Calculated properties

1. SrLa2SnN4 (Cmcm, orthorhombic): r2SCAN meta-GGA volume 18.2 Å³ per atom
2. C6H16Cu2F4N2O6P2 (P2_1/c, monoclinic): r2SCAN+rVV10 mean Bader basin volume (F) 15.6 Å³